First-principles data

Task: estimate the HSE06 result for zircon-type praseodymium orthovanadate (remark: 4f moments left out).
Answer: magnetic moment per atom 0.00 μ_B/atom